Se5O (space group C2, monoclinic); PBE+D3(BJ); mean distance from the O site to its 2 nearest neighbours: 1.891 Å